Computed values

GLLB-SC predicts that Mo$_3$WTe$_8$ (Pmm2) (remark: doubtful) has a CBM effective mass of 0.49 m_e. DFT-PBEsol predicts that TiSi$_2$GeO$_8$ (P$\bar{1}$) (at 8 GPa) (remark: doubtful) has a CBM effective mass of 2.00 m_e. DFT-PBEsol gives chalcopyrite lithium indium diselenide a CBM effective mass of 0.20 m_e. DFT-r2SCAN predicts that magnesium metasilicate (MgSiO$_3$) (C2/m) has a CBM effective mass of 0.40 m_e.